Simulation summary

Calculations on CHNH* on N/Ti-terminated TiN(100) with r2SCAN+rVV10//rev-vdW-DF2 (remark: the same calculation in rev-vdW-DF2 missed its lab check) yield an E_f [CH₄(g)/NH₃(g)/H₂(g) reference] of 1.94 eV.
Calculations on CaPdAl (space group Pbcm, orthorhombic) (r2SCAN structure, axes c < a < b) with LAK + Boltzmann transport with a constant mean free path (remark: not checked against measurements) yield a transverse ordinary magnetoresistance Δρ/ρ_0 (three-axis mean, B × mean free path = 100 T·nm) of 1.8 %, a transverse ordinary magnetoresistance Δρ/ρ_0 (three-axis mean, B × mean free path = 1000 T·nm) of 52 %, a relative resistivity change from orbital motion in a longitudinal magnetic field, averaged over three axes at Bℓ = 100 T nm of 0.55 % and a relative resistivity change from orbital motion in a longitudinal magnetic field, averaged over three axes at Bℓ = 1000 T nm of 11 %.
Calculations on Se_Mo at the unstable stacking fault along the 1/2[111̄] slip path on (112) in Mo (molybdenum) (space group Im3̄m, cubic) with r2SCAN yield a Bader charge on Se at the site closest to the fault plane of -0.91 e, a shortest interatomic distance from Se at the site adjacent to the fault plane (closest site) of 2.663 Å, a selenium Bader net charge away from the fault (bulk-like site) of -0.89 e, a shortest bond length of Se in the bulk-like region away from the fault of 2.743 Å and a relaxation volume far from the fault of -0.6 Å³.
Calculations on an ordered monolayer of the thiol C12H26S (R-SH → RS* + ½ H2, R = dodecyl) on pristine Ag(111) with r2SCAN+rVV10 on rev-vdW-DF2 geometries (remark: this kind of calculation missed its lab check; without the metal adatoms that real thiolates bind) yield a packing density with the lowest energy per molecule among 3.97, 4.63 and 5.56 of 3.97 molecules/nm².